When a polar o-phase (Pca21) ZrO2 (111) film with 4 layers of metal ions and vacuum on both sides (c-axis polarization, per 46 Å² cell: 1 extra OH⁻ on the positive side, 1 extra H⁺ on the negative side) is calculated with r²SCAN+rVV10 (remark: not checked against measurements), the ⟨d(M–OH)⟩ for μ_2-OH on the P− face is 2.22 Å and the mean Bader charge on OH bonded to 2 cations at the negative polar face is -0.72 e.
We ran r²SCAN+rVV10 on a substrate-free HfO2 film 4 cation layers thick, cut parallel to the (001) plane of the monoclinic P21/c crystal (2 H2O adsorbed on each surface per 26 Å² cell) (remark: not checked against measurements) and found that its average bond length of surface OH bridging 2 metal atoms is 2.17 Å, its mean Bader charge qB of surface OH species shared by 2 metal centres is -0.70 e, its mean cation–H2O bond distance for 1-fold coordinated H2O at the surface is 2.33 Å and its average Bader charge on surface H2O species coordinated to 1 metal atom is 0.02 e.
We ran r²SCAN+rVV10 on the 6-cation-layer free-standing (001) slab of C2/m θ-Al2O3 (Miller indices referred to a 11.8 × 2.9 × 5.6 Å cell, 2×1 surface cell, 5 H2O adsorbed per 34 Å² cell on each surface) (remark: not checked against measurements) and found that its average bond length of surface OH bridging 2 metal atoms is 1.85 Å, its mean Bader charge qB of surface OH species shared by 2 metal centres is -0.86 e and its average Bader charge q of non-cation-bound H2O at the surface is 0.00 e.
When a substrate-free Hf0.5Zr0.5O2 film 5 cation layers thick, cut parallel to the (111) plane of the monoclinic P21/c crystal (cations ordered in alternating Hf and Zr planes, 5 H2O per surface, in-plane cell area 49 Å²) is calculated with r²SCAN+rVV10 (remark: not checked against measurements; some molecules are loosely bound and turn easily; sensitive to the arrangement of H), the average bond length of OH bonded to 2 cations on the surface with the lower vacuum level is 2.13 Å, the average partial charge (Bader) on OH attached to 2 cations on the face where the vacuum level is lower is -0.68 e, the mean Bader charge of H2O bound to no cations (at the face with the lower vacuum level) is -0.02 e, the average bond distance d_avg on the lower-vacuum-level face for H2O coordinated by 1 cation is 2.32 Å and the mean QTAIM charge of H2O bonded to 1 cation at the surface with the lower vacuum energy level is 0.01 e.
We ran r²SCAN+rVV10 on a free-standing (112) film of 6 cation layers cut from anatase (I41/amd) TiO2 (with 3 HF taken up on each face per 29 Å² cell) (remark: not checked against measurements) and found that its average bond length of surface OH bridging 2 metal atoms is 1.94 Å, its mean Bader charge qB of surface OH species shared by 2 metal centres is -0.55 e and its average Bader charge q of non-cation-bound H2O at the surface is 0.08 e.
When a freestanding (100)-oriented cubic fluorite CeO2 (Fm-3m) film 6 cation layers thick (2 H2O adsorbed on each surface per 29 Å² cell) is calculated with r²SCAN+rVV10 (remark: not checked against measurements), the average bond length of surface OH bridging 2 metal atoms is 2.37 Å and the mean Bader charge qB of surface OH species shared by 2 metal centres is -0.63 e.